Simulation summary

gaseous La(vinyl)Cl2, name: dichloro(vinyl)lanthanum by r2SCAN-D4//ωB97X-D3(BJ) (remark: not checked against measurements) → vertical IE 9.10 eV, IE_ad (rearranged cation structure) 8.04 eV, EA_vert 0.99 eV, adiabatic electron affinity E_ea 1.13 eV, VDE (anion) 1.27 eV
elementary step CH3CHCH* → CH2CHCH* + H* at the Al/Rh-terminated (110) surface of RhAl by r2SCAN+rVV10//rev-vdW-DF2 (remark: the same calculation in rev-vdW-DF2 missed its lab check) → energy barrier for the surface reaction from the adsorbed initial state 1.03 eV
alpha-alumina (No. 167), vacancy–Y complex (VAl–YAl), in the lowest-lying minimum on its diffusion path by PBEsol (remark: a rival form or path lies close; not checked against measurements) → relaxation volume of the defect with charge -3, electron chemical potential at the VBM 17.0 Å^3, V_rel (q = -3, E_F = CBM) -7.6 Å^3
H/Si(100)-(2×1) with H-Si-Si-H dimers, etch step (*Si)2(*SiH)SiF + HF(g) + H2O(g) → (*Si)2SiF2 + *SiH2 + H2O(g) (HF breaking the Si-Si dimer bond, with H2O as the proton's relay; biaxially strained by -2%), 1.14 nm² supercell by rev-vdW-DF2//r2SCAN+rVV10 (remark: not checked against measurements) → total adsorption energy of the two co-adsorbed reactants (negative for exothermic adsorption) -0.76 eV, ΣE(isolated products) − ΣE(isolated reactants) -1.34 eV, reaction energy from separated reactants to adsorbed products -1.54 eV, E_des of the gaseous product 0.20 eV
the gas-phase dissociative ionization e⁻ + SbFCl2 → SbCl2 + F⁺ + 2 e⁻ by PBE0-D3(BJ)//ωB97X-D3(BJ) (remark: not checked against measurements) → thermodynamic threshold energy at 0 K 21.91 eV
t-phase ZrO2 (space group P42/nmc) with 25 cation% Ge, cell and ions relaxed to zero stress, single Zr24Ge8O64 SQS cell by HSE06 on r2SCAN+rVV10 geometries (remark: the same calculation in r2SCAN+rVV10 missed its lab check; the monoclinic phase is strongly distorted; the tetragonal cell is distorted, and is tetragonal only on average) → E − E_mono 0.3 meV per formula unit
reaction Al(dmap)I2* → AlI2* + dmap* on Al/Ni-terminated NiAl(110), dmap: 1-dimethylamino-2-propoxide by harmonic transition-state theory on rev-vdW-DF2 (remark: this method missed its lab check on barriers; a bond is so stretched that an adsorbate may be little more than its pieces; the barrier may be far too high, as the path may not begin at the reactant's lowest pose; DFT didn't follow the whole path) → 200 °C forward rate constant, log10(k/s⁻¹) 2.7, 300 °C forward rate constant, log10(k/s⁻¹) 4.6, 400 °C forward rate constant, log10(k/s⁻¹) 5.9
a-In–Ga–Zn–O with cation ratio In:Ga:Zn = 4:1:1, O atom (bonded to 3 In and 1 Zn; 3.40 Å from the defect) at an O vacancy holding one H (charge -1; as H on metal; the missing O was bonded to 2 In and 1 Ga; nearest metals In at 1.7 Å, In at 1.8 Å, In at 2.1 Å, In at 3.0 Å and In at 3.6 Å) by HSE06 on r2SCAN geometries (remark: such values missed their lab check; a learned potential made the glass; it may ionize in a larger cell; metals trap two of the electrons, and in HSE06 such forms are almost never as stable as charge +1) → ¹⁷O C_Q 1.26 MHz
amorphous Al2O3 on amorphous InGaZnO4, added N atom (bonded to 3 Al at 1.82 to 2.00 Å and 1 In at 2.16 Å; 2.6 Å into the amorphous Al2O3 from the interface) at an O vacancy with added N (charge -1; 2.6 Å into the amorphous Al2O3 from the interface) in a stack by PBEsol ΔSCF on HSE06 geometries (remark: atoms' shifts narrowly missed their lab check; one small model of the interface; includes a wider rearrangement of the stack) → N 1s peak position (binding energy, amorphous InGaZnO4 VBM at zero, calibrated to one experimental peak) 394.76 eV
amorphous-phase InGaZnO4, Zn atom (bonded to 4 O; 3.75 Å from the defect) at an O vacancy holding one H (charge +1; as H on metal; the missing O was bonded to 1 In, 1 Ga and 1 Zn; nearest metals In at 1.9 Å, Ga at 2.3 Å, Zn at 2.4 Å, In at 2.8 Å and In at 3.4 Å) by r2SCAN (remark: not checked against measurements; a learned potential made the glass; without the cell's charged background, about 0.2 eV higher per unit of positive charge; with the core hole its sign may differ) → initial-state Zn 1s core-level binding energy shift relative to the Zn average in the defect-free film -0.48 eV, initial-state Zn 1s core-level binding energy shift relative to the same atom in the defect-free structure 0.03 eV
indium zinc oxide (amorphous, 1 In per 1 Zn), O atom (bonded to 1 In and 3 Zn; 2.84 Å from the defect) at an O vacancy holding one H (charge -1; as H on metal; the missing O was bonded to 1 In and 3 Zn; nearest metals Zn at 1.8 Å, Zn at 2.1 Å, In at 2.2 Å, Zn at 2.4 Å and Zn at 3.3 Å) by r2SCAN (remark: such values missed their lab check; a learned potential made the glass; it may ionize in a larger cell; metals trap two of the electrons, and in HSE06 such forms are almost never as stable as charge +1; the sign means little, as η is near 1) → ¹⁷O C_Q -1.66 MHz, η (EFG) 0.91
Al(Me-amd)(CH3)2 adsorbed on Co(0001), Me-amd: N,N'-dimethylacetamidinate by rev-vdW-DF2 (remark: this method missed its lab check) → E_ad (negative = bound) -1.66 eV, formation energy relative to Al(s), CH4(g), NH3(g) and H2(g) 2.93 eV
CF3COOH-adsorbed hydroxylated m-HfO2 (-111) surface, 2.3 bridging and 2.3 terminal OH groups/nm², coverage 0.76 per nm², reacted: split into C2O2F3 (on Hf) and H (on O), 1 O-H bond opened by RPBE-D3//r2SCAN+rVV10 (remark: not checked against measurements; other products may be lower) → adsorption energy of the reacted state relative to the gas-phase molecule (negative if exothermic) -2.08 eV
amorphous In-Ga-Zn oxide (In:Ga:Zn = 1:3:2), Zn atom (bonded to 4 O; to 5 O without the defect; 1.72 Å from the defect) at an O vacancy (charge +2; the missing O was bonded to 1 In, 1 Ga and 1 Zn; nearest metals Zn at 1.7 Å, Ga at 2.0 Å, In at 2.3 Å, Ga at 2.6 Å and Ga at 2.8 Å) by r2SCAN (remark: such values missed their lab check; a learned potential made the glass) → ⁶⁷Zn quadrupole coupling constant (C_Q) -17.9 MHz, η (EFG) 0.28
gas-phase reaction Ni(allyl)Cp + AlH3 → NiHCp + AlH2(CH2CHCH2) by ωB97M-V//ωB97X-D3(BJ) → κ_Eckart at 100 °C for the highest TS on the triplet path 1, κ_Eckart at 200 °C for the highest TS on the triplet path 1, κ_Eckart at 300 °C for the highest TS on the triplet path 1, κ_Eckart at 400 °C for the highest TS on the triplet path 1
amorphous SiOₓ with x = 1.75 (modelled as Si40O70), one H2 molecule, at one cell's lowest site, centred 3.08 Å from the nearest atom of the undisturbed glass, closest contact H to O 2.72 Å, at rest by r2SCAN+rVV10 (remark: the glass is a bond-switching model) → highest harmonic vibrational wavenumber of the guest in the rigid glass 4350 cm⁻¹, ω_harm of the guest (2nd highest mode, fixed host) 250 cm⁻¹, 3rd highest harmonic frequency from the guest-only partial Hessian 230 cm⁻¹, 4th largest harmonic wavenumber of the guest species with the host immobilized 140 cm⁻¹
isolated system of one neutral gallium atom and one neutral indium atom, lowest state found, head-on (180° c.m. scattering), c.m. energies by scalar-relativistic ωB97M-V (remark: not checked against measurements) → minimum approach distance at an energy of 1 eV 2.028 Å, minimum approach distance at an energy of 3 eV 1.877 Å, minimum approach distance at an energy of 10 eV 1.638 Å, minimum approach distance at an energy of 30 eV 1.386 Å, minimum approach distance at an energy of 100 eV 1.117 Å, minimum approach distance at an energy of 300 eV 0.883 Å
gas-phase dissociative electron attachment e⁻ + Ta(NtBu)H3 → Ta(NtBu)H2 + H⁻ by r2SCAN-D4//ωB97X-D3(BJ) (remark: not checked against measurements) → thermodynamic threshold energy at 0 K 2.65 eV
V_Si near the 4H-SiC/SiO2 interface, SiO2 on both polar faces, 0.7 Å into the 4H-SiC from interface 1, the Si face, (0001), of 4H-SiC against SiO2, at a site bonded to 3 C + 1 O by HSE06 (remark: one site in one model; the defect moves or rebonds away from this site; includes a wider rearrangement of the stack; not converged with the cell's size; this method missed its lab check) → position of the 0/-2 charge transition level relative to the valence-band maximum of 4H-SiC 2.29 eV, E_CBM − ε(0/-2) in 4H-SiC 0.85 eV, ε(0/-2) − E_VBM, a-SiO2 4.46 eV, (0/-2) charge transition level below the CBM of amorphous SiO2 3.01 eV
isolated system of one neutral carbon atom and one neutral manganese atom, zero of energy at infinitely separated atoms, lowest electronic state obtained by scalar-relativistic PBE0 (remark: not checked against measurements) → interaction potential at an internuclear distance of 0.35 Å 883.0 eV, interaction potential at an internuclear distance of 0.4 Å 633.4 eV, interaction potential at an internuclear distance of 0.45 Å 464.2 eV, interaction potential at an internuclear distance of 0.5 Å 340.9 eV, interaction potential at an internuclear distance of 0.6 Å 182.5 eV, interaction potential at an internuclear distance of 0.7 Å 98.80 eV
elementary step CH2C* → CH2* + C* on Al3Sc(111) with mixed Al/Sc termination by optB88-vdW//rev-vdW-DF2 (remark: the same calculation in rev-vdW-DF2 missed its lab check) → energy barrier for the surface reaction from the adsorbed initial state 1.66 eV
dissociation of adsorbed cyclo[C(CHCH)CHCHCHCH] into cyclo[C(CHC)CHCHCHCH]* and H* on Ru(10-11) by rev-vdW-DF2 (remark: this method missed its lab check) → energy barrier for the surface reaction from the adsorbed initial state 0.40 eV
decomposition of adsorbed Al(CH3CH(CH2)CH3)F to adsorbed AlF and CH3CH(CH2)CH3 on the Al/Ir termination of IrAl(110) by harmonic transition-state theory on optB88-vdW//rev-vdW-DF2 (remark: the same calculation in rev-vdW-DF2 missed its lab check on barriers) → 200 °C forward rate constant, log10(k/s⁻¹) 4.7, 300 °C forward rate constant, log10(k/s⁻¹) 6.0, 400 °C forward rate constant, log10(k/s⁻¹) 6.9, base-10 logarithm of the per-site reverse rate constant in s⁻¹ at 300 °C and unit coverages 6.3
polar orthorhombic (Pca21) HfO2 with Ca on 3.12% of the cation sites and compensating vacancies on 1.56% of the O sites, (111) film at -1% biaxial strain, one quasi-random Hf31CaO63 cell, uniform polarization reversal with oxygen crossing the cation planes, through Pbcm by HSE06 on r2SCAN+rVV10 geometries → calculated band gap E_g (at the transition state) 4.88 eV
wurtzite GaN (P63mc), Ge on Ga's site next to a vacancy of Ga, charge +1, spin 3/2, about C1 symmetry, nucleus: Ga with 4 N at 1.92 to 1.97 Å, 4.77 Å from the atom with the most spin by DD-PBE0 on HSE06 geometries (remark: the ground state is unsure) → ⁶⁹Ga quadrupole coupling constant -13.3 MHz, atomic spin population (Voronoi partitioning) -0.005 electrons
a-In–Ga–Zn–O with cation ratio In:Ga:Zn = 1:3:6, O atom (bonded to 1 Ga and 3 Zn; 2.99 Å from the defect) at interstitial H (charge -1; as H on metal; nearest metals Zn at 1.7 Å, In at 1.9 Å, Zn at 2.8 Å, Zn at 2.9 Å and Zn at 3.2 Å) by r2SCAN (remark: such values missed their lab check; a learned potential made the glass; usually not the lowest form at this charge) → ¹⁷O C_Q 4.52 MHz, η (EFG) 0.35
substitutional N at the O site in an amorphous HfO2 stack between W(110) electrodes with 6.2 extra O/nm², interface #1, 1.3 Å from the electrode's outermost atomic layer, first shell of 1 Hf and 2 W, 8.8×10¹³/cm² by HSE06 (remark: one site in one model; only its sign was checked against measurements) → change in electron barrier height, ΔΦ_B,n (positive = higher EWF) 0.01 eV
gaseous Mo(NH2NH)Cl3 by PBE0-D3(BJ)//ωB97X-D3(BJ) (remark: the singlet is spin-contaminated, so the true gap may be twice this) → E_S − E_T 33.6 kJ mol⁻¹
Σ11 (441)/(-2-25)[1-10] asymmetric tilt grain boundary in CsCl-type RuAl by PBEsol (remark: not checked against measurements) → grain-boundary energy, γ_GB 1.751 J/m²
heavily aluminum-doped 4H-SiC (P6_3mc) with 0.781% silicon-site substitution (3.8×10²⁰ cm⁻³), r2SCAN cell dimensions of the dopant-free crystal, periodic neutral dopants, h site 4-fold coordinated by C, local point group 3m, spin-orbit effects excluded by TASK on r2SCAN geometries (remark: not checked against measurements; another form is close in energy, and other methods may prefer it) → free holes per dopant 1
amorphous SiO2 with 4.1 OH per nm², reaction C3H9Si* + NH3 → C3H11NSi + H* at a full inhibitor layer of (dimethylamino)trimethylsilane (bound by SiMe3(NMe2) + H* → SiC3H9* + C2H7N; 2.8 per nm²), 1.45 nm² cell by r2SCAN+rVV10 (remark: one patch of a glass that a learned potential made; the slab has a lower form) → length of the H-O bond created by the reaction, measured in the product 0.96 Å
zinc-blende gallium arsenide (No. 216), F dopant on an As site (FAs), charge-neutral defect, F relaxed from the lattice site to an interstitial-like position next to a vacancy by r2SCAN → length of each of the 2 shortest F–Ga contacts, counting neighbors of F and of its unrelaxed position 2.02 Å, F–Ga bond-stretching force constant k (2 closest Ga among the neighbours of F and of its original site) 2.4 eV/Å², F···Ga contact distance for the 3rd to 4th closest of the Ga atoms adjacent to F or to its site before relaxation 3.02 Å, radial force constant for the 3rd to 4th shortest F–Ga contacts (counting Ga atoms neighbouring F or its unrelaxed site) 0.0 eV/Å²